DFT results

## amorphous SiO2 with 4.1 OH per nm², MoOCl4 adsorbed, 1.45 nm² cell
transition-state theory on HSE06-D3(BJ)//r2SCAN+rVV10 results
remark: not checked against measurements; one patch of a glass that a learned potential made; the slab has a lower form
activation energy of non-dissociative desorption at 250 °C (Arrhenius): 0.87 eV
log10 k_des (k_des in s⁻¹) for desorption of the intact molecule at 150 °C: 7.0
log10 k_des (k_des in s⁻¹) for desorption of the intact molecule at 250 °C: 9.0
log10 k_des (k_des in s⁻¹) for desorption of the intact molecule at 350 °C: 10.4
log10 k_des (k_des in s⁻¹) for desorption of the intact molecule at 450 °C: 11.3